First-principles data

Zr₅CN₄ (C2/m, no. 12) (+1% biaxial strain in the (001) plane) was studied in PBE, where its computed band gap equals 0.00 eV.
HfWCSi (R3m, no. 160) (-1% biaxial strain in the (0001) plane) was studied in LDA, where its density of electronic states g(E) within roughly 0.2 eV on either side of the Fermi level equals 0.500 states/eV per atom and its average Fermi velocity equals 3.952 10⁵ m/s.